{"formula": "zircon (ZrSiO4)", "case": "neutral vacant Zr site, pure-element reservoirs, 36-atom supercell", "xc": "PET-OMat-S (machine-learned potential)", "defect formation energy [eV]": 17.62}
{"formula": "corundum-type In2O3", "case": "neutral vacant O site, 40-atom simulation cell, O-rich chemical potentials", "xc": "revPBE+D3(BJ)", "remark": "doubtful: it includes the strain energy of another functional's geometry", "defect formation energy [eV]": 3.54}
{"formula": "trigonal Te", "sg": "P3221", "case": "neutral Te vacancy, 27-atom cell, from the pure elements", "measured": "Te (P3121): vacancy formation energy = 0.8 eV (single crystal, approximate, from quenched-in acceptor concentration attributed to vacancies, quenching)", "xc": "PET-OMat-S (machine-learned potential)", "remark": "doubtful: it relaxed to a cell whose proportions differ from the given one's by over 8%", "defect formation energy [eV]": 0.77}
{"formula": "zinc-blende SiGe", "sg": "F-43m", "case": "neutral F interstitial, 32-atom cell, Ge-rich", "xc": "WC", "remark": "doubtful: it includes the strain energy of another functional's geometry", "defect formation energy [eV]": -1.16}
{"formula": "InAs", "sg": "Imm2", "case": "neutral In vacancy, under +2.25% of biaxial strain in the (110) plane, 32-atom cell, As-rich", "xc": "DFT (PBEsol)", "remark": "doubtful: it includes the strain energy of another functional's geometry", "defect formation energy [eV]": 3.28}
{"formula": "hcp Mg", "sg": "P63/mmc", "case": "neutral Mg vacancy, 36-atom cell, from the pure elements", "measured": "Mg (P63/mmc): vacancy formation energy = 85.8 kJ/mol, or 0.889 eV", "xc": "DFT (PBEsol)", "defect formation energy [eV]": 0.90}
{"formula": "CuHf2Sb3", "sg": "P-4m2", "case": "neutral vacant Sb site (8-fold site), pure-element reservoirs, 24-atom supercell", "xc": "PET-MAD-S 1.6 (machine-learned potential)", "defect formation energy [eV]": 3.01}
{"formula": "InSbTe3", "sg": "R3m", "case": "neutral Te-on-In antisite defect, pure-element reservoirs, 35-atom supercell", "xc": "r2SCAN+D3(BJ)", "remark": "doubtful: it includes the strain energy of another functional's geometry", "defect formation energy [eV]": 1.37}
{"formula": "MgAl2", "sg": "I4/mmm", "case": "neutral Al-on-Mg antisite defect, 27-atom simulation cell, Mg-rich chemical potentials", "xc": "PET-OMat-S (machine-learned potential)", "defect formation energy [eV]": 0.02}
{"formula": "Ga2Al4PAs5", "sg": "P3m1", "case": "neutral vacant As site (site 2 of 5), pure-element reservoirs, 36-atom supercell", "xc": "DFT (PBEsol)", "remark": "doubtful", "defect formation energy [eV]": 3.20}
{"formula": "W3MoSi8", "sg": "Cmmm", "case": "neutral vacant W site (site 1 of 2), pure-element reservoirs, 36-atom supercell", "xc": "DFT (r2SCAN)", "defect formation energy [eV]": 3.53}
{"formula": "TaNb5C6", "sg": "P-6", "case": "neutral vacant Nb site (site 1 of 4), pure-element reservoirs, 36-atom supercell", "xc": "DFT (PBEsol)", "defect formation energy [eV]": 2.77}